r2SCAN+rVV10 predicts that MoO2Cl2 adsorbed on a full inhibitor layer of acetic acid (bound by AcOH → C2H3O2* + ½ H2; 5.2 per nm²), less one molecule per cell, on distorted cubic TaN(100), bare (1.54 nm² supercell) (remark: its electronic state is in doubt; the ideal slab's distortion is peculiar to this cell) has a nearest-neighbour distance from the molecule's O to surface Ta of 1.83 angstrom, a vertical position of the precursor's Mo atom relative to the topmost non-hydrogen atom of the unperturbed layer, positive above of -2.0 angstrom and a Bader charge of the adsorbate of -1.96 e.